Computed values

Q: What does r²SCAN give for cubic CrNi$_7$ (space group Fm$\bar{3}$m)?
A: The nearest neighbours (Cr–Ni) is 2.48 Å and the nearest neighbours (Ni–Ni) is 2.48 Å.

Q: What does r²SCAN give for orthorhombic DyPtAl (space group Pnma)?
A: The interband ε2 (3 eV) is 11 and the interband ε2 (5 eV) is 7.0.

Task: estimate the r²SCAN+rVV10 result for Ge3Cl5F (space group Cm).
Answer: formation energy -1.10 eV/atom

Q: What does r²SCAN give for YPd6Sn (space group P4/mmm)?
A: The volume is 16.6 Å³/atom.